At the ωB97M-V//ωB97X-D3(BJ) level, the gas-phase dissociation iPrNH2⁺ → iPr⁺ + NH2 (parent molecule: isopropylamine) (remark: not checked against measurements) shows a ΔE of dissociation at 0 K of 2.21 eV.